Simulation summary

| Crystal | System | Functional | Remark | Apparent activation barrier, referenced to the gas-phase reactant [eV] |
|---|---|---|---|---|
| the reaction H2O* → OH* + H* on Mo(110) precovered with 1.7 C6H6 per nm² | 1.75 nm² cell | rev-vdW-DF2 | this method missed its lab check on clean surfaces' barriers; any barrier to entering the layer is left out | -0.22 |
| the reaction HCOOH* → CHOH* + O* on Ru(0001) precovered with 1.3 dmpd per nm² | 1.59 nm² cell, dmpd: 2,4-dimethylpentadienyl | optB88-vdW//rev-vdW-DF2 | the same calculation in rev-vdW-DF2 missed its lab check on clean surfaces' barriers; any barrier to entering the layer is left out | -0.22 |
| the reaction O2* → 2 O* on Rh(111) precovered with 3.0 PF3 per nm² | 1.01 nm² cell | r2SCAN+rVV10//rev-vdW-DF2 | the same calculation in rev-vdW-DF2 missed its lab check on clean surfaces' barriers; any barrier to entering the layer is left out; the slab's lower magnetic state isn't used | -1.56 |